Simulation summary

[HSE06 on r²SCAN geometries] amorphous InGaZnO₄ quenched at 3 K/ps, Ga atom (bonded to 4 O at 1.80 to 1.94 Å), quenched structure 2, no defects (remark: such values missed their lab check; a learned potential made the glass): nuclear quadrupole coupling constant C_Q of ⁷¹Ga = 19.5 MHz